DFT results

Formula & Space group & Functional & Energy of formation [eV/atom] \\
\hline
orthorhombic BaAgAuGa2 & Imm2 & PBEsol & -0.46 \\